{"compound": "Nb₁₂Ti₂Ta", "space_group": "I4/m", "method": "r²SCAN", "density [g/cm³]": 8.615, "mean distance to the nearest neighbour [Å]": 2.817, "lattice constant a [Å]": 7.356, "lattice constant c [Å]": 9.913, "mean distance from Ti to its 14 nearest neighbours [Å]": 3.045, "mean distance from Ta to its 14 nearest neighbours [Å]": 3.049}
{"compound": "Fr2CdSe2", "space_group": "Ibam", "system": "neutral H interstitial, 30-atom cell, from the pure elements", "method": "r2SCAN+D3(BJ)-ATM", "remark": "doubtful: it includes the strain energy of another functional's geometry", "formation energy [eV]": 2.03}
{"compound": "BaSrMgAs2", "space_group": "Cmc21", "method": "N12-SX", "computed band gap [eV]": 1.54}
{"compound": "Mo₂Si₃C₅(010) surface", "space_group": "Imm2", "system": "22.9 Å slab", "method": "MS1", "remark": "doubtful: it includes the strain energy of another functional's geometry", "surface energy [J/m2]": 1.64}